DFT results

When COH* → CO* + H* on Ru(0001) is calculated with RPBE//rev-vdW-DF2, the E_TS − E_IS, with the adsorbed reactant as initial state is 1.12 eV.